amorphous In2O3, In atom (with a share of the trapped electrons; neighbours O at 2.07, 2.10, 2.17 and 2.27 Å; nearest metal In at 2.78 Å; 2.5 Å from the defect) at interstitial H (charge -1; as a hydroxyl; nearest metals In at 2.5 Å, In at 2.6 Å, In at 2.7 Å, In at 2.9 Å and In at 3.0 Å) | LAK on r²SCAN geometries (remark: such values missed their lab check, which had only other elements; a learned potential made the glass; it may ionize in a larger cell; metals trap two of the electrons, and in HSE06 such forms are almost never as stable as charge +1) | quadrupole coupling constant C_Q of ¹¹⁵In 128 MHz | quadrupolar asymmetry 0.75
amorphous In-Ga-Zn oxide (In:Ga:Zn = 1:4:1), O atom (bonded to 3 Ga; 3.42 Å from the defect) at interstitial H (charge +1; as a hydroxyl; nearest metals Ga at 2.4 Å, Ga at 2.4 Å, Ga at 2.8 Å, Zn at 2.9 Å and Ga at 3.0 Å) | DFT-r2SCAN (remark: not checked against measurements; a learned potential made the glass; without the cell's charged background, about 0.2 eV higher per unit of positive charge; with the core hole its sign may differ) | O 1s BE shift (initial state only) vs. mean O BE of the defect-free film -0.61 eV | initial-state chemical shift of the O 1s XPS binding energy from the same atom's defect-free value -0.08 eV
clean Si(111)-2×2 with adatoms, reaction SiF4(g) → SiF3* + F* (dissociative adsorption; SiF3 goes to the Si rest atom and F to the Si adatom) at an adatom and the nearest rest atom (bare Si and bare Si), 1.54 nm² cell | transition-state theory on RPBE//r²SCAN+rVV10 (remark: r2SCAN+rVV10 missed its lab check on barriers) | log10 of the barrier-crossing rate in s⁻¹ per vacant site from the gas phase at 400 °C and 1 Torr -3.2 | log10 of the barrier-crossing rate in s⁻¹ per vacant site from the gas phase at 600 °C and 1 Torr -2.0 | log10 of the barrier-crossing rate in s⁻¹ per vacant site from the gas phase at 800 °C and 1 Torr -1.1 | log10 of the barrier-crossing rate in s⁻¹ per vacant site from the gas phase at 1000 °C and 1 Torr -0.5
hydroxylated monoclinic ZrO2(-111), with 4.5 bridging OH per nm², Co atom (in C12H10Co2O6; bonded to 4 C and Co, and to O of the surface) of reacted dicobalt hexacarbonyl tert-butylacetylene (rearranged), coverage 0.75 per nm² | r²SCAN+rVV10 (remark: other products may be lower) | length of the shortest cobalt–carbon bond 1.74 Å | longest Co-C bond distance 1.94 Å | r(Co-Co) 2.43 Å | length of the Co-O bond to the substrate 2.02 Å | height z (z = 0 at the top heavy atom of the adsorbate-free surface) 1.7 Å
Mg3CdTe4 in P-43m, O on Te's site, an ordered alloy | r²SCAN+rVV10 with HSE06 band edges (remark: may be too deep; a charge may not be stable) | ZPL energy for hole capture by the -1 charge state 2.50 eV | relaxation energy E_rel (hole capture, initial charge -1) 0.68 eV | mean phonon energy Eph for capture of a hole by the -1 charge state 24 meV | crossing-point barrier for nonradiative multiphonon hole capture by the center in charge state -1 1.23 eV | emission FWHM at 300 K for hole capture in charge state -1 0.46 eV
gas-phase dissociative ionization e⁻ + GaMe3(thf) → GaMe3 + THF⁺ + 2 e⁻, thf: tetrahydrofuran | PBE0-D3(BJ)//ωB97X-D3(BJ) (remark: not checked against measurements) | 0 K thermochemical limit for the reaction 9.62 eV
a-SiO2 surface at a coverage of 4.1 OH/nm², band of the bend of OH bonded to Si (one mode per cell) at the reacting site before the step O-H* + (O)2HfCl2* → (O)3HfCl* + HCl (earlier: HfCl4 binds at O-H and loses Cl as HCl, then the grafted group loses Cl as HCl to another O-H), cell area 1.5 nm² | DFT-PBEsol (remark: not checked against measurements; one small patch, and a learned potential made the glass) | IIR per cell (E ⊥ surface) 22 km/mol
Al(C2H5)2F* → Al(C2H5)2* + F* on the Al-terminated D0₂₃ ZrAl3(110) surface | harmonic transition-state theory on r²SCAN+rVV10//rev-vdW-DF2 (remark: the same calculation in rev-vdW-DF2 missed its lab check on barriers; a reactant or product has no intact minimum) | log10 of the forward rate constant in s⁻¹ at 200 °C 7.4 | log10 of the forward rate constant in s⁻¹ at 300 °C 8.3 | log10 of the forward rate constant in s⁻¹ at 400 °C 9.0 | base-10 logarithm of the reactive sticking coefficient at 300 °C 0.0
gas-phase ion-pair formation e⁻ + La(NH2)(NEtMe)2 → La(NEtMe)2⁺ (rearranged) + NH2⁻ + e⁻ | ωB97M-V//ωB97X-D3(BJ) (remark: not checked against measurements) | 0 K thermochemical limit for the reaction 7.80 eV
bare, unpassivated (001) surface of the monoclinic polymorph of HfO2, Mo atom (in F4Mo; bonded to 4 F, and to 2 O of the surface) of reacted MoF6 (split into F4Mo (on Hf and O) and 2 × F (on Hf)), adsorption density 0.95 nm⁻² | PBEsol ΔSCF on r²SCAN+rVV10 geometries (remark: not checked against measurements; the surface is metastable, as it has a lower form; other products may be lower; less sure, as electrons probably drifted into a level that the hole pulls down; less sure for a transition metal in a compound) | EB(Mo 3d5/2) − EB(Mo 3d5/2 of Mo bonded to 6 F in gas-phase MoF6) -3.52 eV
amorphous-phase InGaZnO4, O atom (bonded to 2 In, 1 Ga and 1 Zn; 3.36 Å from the defect) at an O vacancy holding one H (charge -1; as H on metal; the missing O was bonded to 2 Ga and 1 Zn; nearest metals Ga at 1.4 Å, Zn at 1.9 Å, Ga at 2.3 Å, Ga at 3.0 Å and Zn at 3.4 Å) | LAK on r²SCAN geometries (remark: such values missed their lab check; a learned potential made the glass; it may ionize in a larger cell; metals trap two of the electrons, and in HSE06 such forms are almost never as stable as charge +1) | oxygen-17 quadrupolar coupling C_Q 2.39 MHz
silicon dangling bond back-bonded to three oxygen atoms near the interface of SiO2 with Si0.75Ge0.25(110) coherently strained to Si, 4.3 Å into the amorphous SiO2 from interface 2, total charge 0, reaction: Si-H + H′2 → Si-H′ + HH′ | r²SCAN+rVV10 (remark: one path at one site in one model; the same calculation in HSE06 missed its lab check) | forward barrier height 2.50 eV | energy of the transition state relative to the final state 2.41 eV | EFS − EIS 0.09 eV